With hybrid DFT (HSE06), we obtain for CaPdF6 [R-3, No. 148] a net moment of 0.00 μB/atom.
Calculations on Ba3(PO4)2 [R-3m] with DFT (r2SCAN) yield a net moment of 0.00 μB/atom.
Calculations on BiB5O9 [P1, No. 1] with DFT (r2SCAN) yield a net moment of 0.00 μB/atom.
With DFT (r2SCAN), we obtain for NaMn4HO4 [I-4] a net moment of 0.00 μB/atom.
With DFT (r2SCAN), we obtain for BaSrTiGeO6 [F-43m] a net moment of 0.00 μB/atom.
Calculations on Hf2WO7 [C2, No. 5] with DFT (PBE) yield a net moment of 0.00 μB/atom.
Calculations on RbPdCrF6 [F-43m, No. 216] with DFT (PBE) yield a net moment of 0.53 μB/atom.
With r2SCAN+rVV10, we obtain for PbSnS2 [P2_1/m, No. 11] a net moment of 0.00 μB/atom.
With r2SCAN+U+rVV10, we obtain for TlFeCl4 [P2_1/m, No. 11] a net moment of 0.00 μB/atom.
With DFT (PBE), we obtain for PtZr4GeTe4 [P2/m, No. 10] a net moment of 0.00 μB/atom.
With r2SCAN+U, we obtain for Na2Fe2MoO5 [C2/m] a net moment of 0.00 μB/atom.
With DFT (r2SCAN), we obtain for Mg2Cu2ZnSi [Cmcm, No. 63] a net moment of 0.00 μB/atom.
Calculations on Cs2SnAs2 [Ibam] with DFT (PBE) yield a net moment of 0.00 μB/atom.
Calculations on Li3Fe3Sb2O12 [P1, No. 1] with DFT (r2SCAN) yield a net moment of 0.00 μB/atom.
With DFT (r2SCAN), we obtain for LaNi4Ga2As2 [I4/mmm, No. 139] a net moment of 0.00 μB/atom.
Calculations on ScZr2P3 [P-3m1, No. 164] with DFT (r2SCAN) yield a net moment of 0.00 μB/atom.